Simulation summary

Compound  Symmetry  Case  Functional  Result
GaAlAsBi  I212121  under +2% of biaxial strain in the (001) plane ({001} on the underlying tetragonal axes)  GGA-PBEsol  lattice constant a 6.132 Å; lattice constant b 6.136 Å; lattice constant c 11.66 Å
Hf2PtNiGe2  P-4m2  -  GGA-PBE  lattice constant a 4.252 Å; lattice constant c 6.094 Å
CaBe$_{2}$Ge$_{2}$  Cmme  -  GGA-PBE  lattice constant a 5.711 Å; lattice constant b 5.716 Å; lattice constant c 9.896 Å
InGaSe2  R3m  -  PBE+D3(BJ)  lattice constant a 3.894 Å; lattice constant c 24.34 Å; density 5.338 g/cm³; mean distance to the nearest neighbour 2.570 Å; mean spacing of the layers 8.114 Å